Simulation summary

Compound & Space group & System & Theory & Remark & Calculated smallest direct gap [eV] \\
\hline
tetragonal ordered Ga$_{0.2}$Al$_{0.8}$P & I$\bar{4}$, tetragonal & +0.8% biaxial strain parallel to (001) & HSE06 hybrid DFT & - & 2.891 \\
Ba2LuAsO6 & Fm-3m & - & DFT (PBEsol) & doubtful: two programs disagree under PBEsol & 3.075 \\
NaN3 & R-3m & started as R-3m & HSE06 hybrid DFT & - & 5.897 \\
monoclinic In$_{2}$GaAlP$_{4}$ & Cm, monoclinic & - & evGW0@r2SCAN & - & 2.123 \\
SnSr6GeNF & #216 & - & HSE06 hybrid DFT & - & 0.370 \\
Mg2TiO4 & P-3m1 & +1.5% shear strain between [1-100] and [0001] & RS-DDH & - & 7.248 \\
orthorhombic MgCdZn$_{4}$Te$_{6}$ & Pmm2, orthorhombic & - & HSE06 hybrid DFT & - & 2.106 \\
hexagonal FrLuS$_{2}$ & P6$_{3}$/mmc, hexagonal & at the lattice parameters of FrLuSe$_{2}$ & DD-r2SCANH & - & 3.681 \\